Simulation summary

Ta4CaO11 (P6_322); B3LYP; E_f -3.2 eV per atom